We ran DFT-PBEsol on ZnIr2Ge [Fm-3m, cubic] and found that its bulk modulus B_0 is 244 GPa.

When Al2CO [I-42d] is calculated with WC, the hole eff. mass (directional harmonic avg.) is 1.287 m_e.

We ran DFT-r2SCAN on Y4SiSeS2 [P2/m, monoclinic] and found that its N(E) within ~0.2 eV of E_F is 0.327 states/eV per atom.

When CdHg3O4 [Pm] (-2% biaxial strain in the (010) plane) is calculated with DFT (LDA), the strain energy E_s is 6.728 meV atom⁻¹ and the mean in-plane stress (negative in compression) is -3.879 GPa.